Computed values

trigonal In1 S3 Zr2 in P-3m1, at a pressure of 1.5 GPa by revPBE -> calculated energy band gap 0.00 eV